r2SCAN+rVV10 run on rhombohedral ZrY3Cs3Se8 (R-3m) finished: volume = 33 Å³/atom
r2SCAN+rVV10 shifted to the HSE06 gap run on HgGeSe (Pmn21) finished: refractive index for 589 nm light polarised parallel to the a-axis = 4.87, refractive index along the b axis at 589 nm = 5.33, nc(589 nm) = 5.31